Computed values

At the rVV10 level, Sn2GeCuSe4 in Pm, no. 6 shows a density of states within about 0.2 eV of the Fermi energy of 0.526 states/eV per atom.